crystal & symmetry & case & theory & result \\
\hline
Fe$_3$Co$_2$Ni$_7$ & Pmmm & -3% biaxial strain in the (001) plane & EAM (force field) & volume per atom 10.9 A^3/atom \\
Ta$_2$V$_3$Si & P6$_3$/mmc & +1.5% biaxial strain in the (0001) plane & r2SCAN & strain perpendicular to the (0001) plane -1.263 % \\
RuCoIr$_2$Si$_8$ & P2/m & - & LDA & avg. NN distance at the Ir site (8 neighbors) 2.441 Å \\
GeSi$_3$O$_8$ & P2/m & +1% uniaxial strain along [100] & PBEsol & volume per atom 8.3 A^3/atom \\
HfZrBr4Cl4 & P2 & +3% uniaxial strain along [100] & HSE06@PBE & calculated minimum direct band gap 4.354 eV \\
PdCuCoSn & F$\bar{4}$3m & at 5 GPa & PBEsol & electronic density of states near the Fermi level (within about 0.2 eV) 1.180 states/eV per atom; average band velocity magnitude at E$_F$ 2.687 10⁵ m/s; spin polarisation near the Fermi level -64.93 %; maximum atom-resolved spin moment 1.155 Bohr magnetons \\
Cr4OF11 & C2 & - & PBE+U & magnetization M 0.69 μ_B/atom \\
Ti$_5$Nb & Pmm2 & -2% biaxial strain in the (001) plane & PBEsol & a-axis length 2.721 Å; lattice constant b 4.469 Å; c-axis length 8.038 Å; theoretical density 5.644 g/cm3; average nearest-neighbor distance 2.639 Å; minimum first-shell coordination distance d$_{min}$ of Ti 2.583 Å \\
KOsCa2O6 & Fm-3m & - & PBE & electronic density of states near the Fermi level (within about 0.2 eV) 0.468 states/eV per atom; spin polarisation near the Fermi level 32.86 %; maximum atom-resolved spin moment 0.362 Bohr magnetons \\
ZrHfO4 & P21/c & - & PBE0@PBE & calculated minimum direct band gap 6.441 eV \\
CsReS$_4$ & I4$_1$/amd & - & PBE & frequency of the lowest Γ-point optical mode (negative values denote imaginary frequencies) -28.39 cm-1 \\
MnZnS2 & Cm & +0.75% biaxial strain in the (001) plane & PBEsol & maximum distance from Mn to its first-shell neighbors 2.371 Å; strain perpendicular to the (001) plane -0.627 % \\